DFT results

ZnCu3O4 in #221 by RPA@r²SCAN (remark: doubtful: it includes the strain energy of another functional's geometry) → excess enthalpy over a mechanical mixture of Fm-3m ZnO and Fm-3m CuO 11.76 meV/atom
ordered GeSe0.5Te0.5 in #160 by HSEsol → calculated smallest valence-to-conduction band gap at the same k-point 1.417 eV
PdTaF6 in C2/m, sheet, 2 layers by HSE06+D3(BJ) → workfunction 5.97 eV
ordered ZnS0.25Se0.25Te0.5 in #160, I at the Se position (site 2 of 2), 1 in 6 by r²SCAN+D3(BJ)+SOC (remark: doubtful: it includes the strain energy of another functional's geometry) → substitutional energy 2.02 eV
Sc6Zr3SO2 in #12 by mBEEF → formation enthalpy -1.27 eV per atom
Ti3Pt in Pm-3n, Co substituting for Pt, 1 in 8 by r²SCAN → DOS near E_F (about ±0.4 eV) 1.194 states/eV per atom
ZrTiTe3 (010) surface in #11, 7.6 Å film by GGA-PBEsol → DOS near E_F (about ±0.2 eV) 0.608 states/eV per atom
Sr2TiNbB8 in #71 by r²SCAN → volume 11.1 Å³ per atom
α-Ti3AlC2, Ni at the Al position, 1 in 8 by GGA-PBEsol → DOS near E_F (about ±0.4 eV) 0.395 states/eV per atom
Rb2CaNiF6 in #225, neutral F vacancy, 30-atom cell, from the pure elements by r²SCAN+rVV10 (remark: doubtful: it includes the strain energy of another functional's geometry) → formation energy 5.97 eV
Sc6IrCo5 in #12 by DFT-LDA → DOS near E_F (about ±0.4 eV) 0.524 states/eV per atom
Ba2CoAgN in #123, neutral Co vacancy, 30-atom cell, from the pure elements by r²SCAN+rVV10 (remark: doubtful: the cells may be in different spin or electronic states, so their differences needn't come from the stated change) → formation energy 0.76 eV
LaNiCuGa (11-20) surface in #160, 10.5 Å film by DFT-LDA (remark: doubtful: it includes the strain energy of another functional's geometry) → γ_surf 1.46 J/m²
FrTl2In in #11, neutral Tl vacancy (site 2 of 2), 32-atom cell by GGA-PBEsol → DOS near E_F (about ±0.4 eV) 0.487 states/eV per atom
FrMnBr3 (10-10) surface in #194, 19.8 Å film by GGA-PBEsol (remark: not the ground state) → electron affinity 3.42 eV
Al3As2Sb in P63mc, (10-10) surface, 3.6 Å film by HSE12s → electron affinity 3.07 eV
oP10-FeB4 (001) surface, 9.0 Å film by GGA-PBEsol → average nearest-neighbor distance ⟨d_NN⟩ 1.736 Å, film thickness t from the outermost nuclear positions 7.284 Å, shortest interatomic distance 1.630 Å
CaPtAuAl2 in #129, neutral N interstitial defect, 30-atom cell by HSE → DOS near E_F (about ±0.4 eV) 0.372 states/eV per atom
Ti6Al2N in Fm-3m, V substituting for Ti, 1 in 24 by r²SCAN (remark: doubtful: the cells may differ in a second way, such as a distortion that only some of them made, so their differences needn't come from the stated change) → DOS near E_F (about ±0.4 eV) 0.941 states/eV per atom
Co2Ni5RuGe2Si6 in #1 by HSE (remark: doubtful: it includes the strain energy of another functional's geometry) → excess enthalpy over a mechanical mixture of R3 CoNi3GeSi3 and R3 CoRu3GeSi3 -7.207 meV/atom
ordered Cd0.25Hg0.75S in #31, Zn at the Cd position, 1 in 4 by GW (G0W0@HSE06) → calculated maximum bandgap in the neighbourhood of the Fermi energy 0.737 eV, calculated energy separation between the highest filled and lowest empty states 0.737 eV
Sc5Ru4Rh in P4/mmm, Zr substituting for Sc (site 2 of 3), 1 in 20 by GGA-PBEsol → substitutional energy -0.61 eV
Hf3Zr3ZnBi2 in #157, Si at the Bi position, 1 in 12 by BEEF-vdW (remark: doubtful: it includes the strain energy of another functional's geometry) → substitutional energy -0.92 eV
MnFeB8 in #10 by HSE → total magnetic moment per atom 0.07 μB per atom